Within r²SCAN, CoO6SbSr2 (R-3) (spin-unpolarized) is found to have a formation energy of -2.20 eV atom⁻¹.

Within PBE, MgNi2Sb2Ti (P-4m2) is found to have a magnetization M of 0.00 μB per atom.

Within DD-r2SCANH with spin-orbit coupling, Cs2F5GeI (P-6) is found to have a calculated bandgap energy of 6.17 eV.

Within r²SCAN, Be2IrRh (I4/mmm) is found to have a V/N of 10.7 Å³ per atom.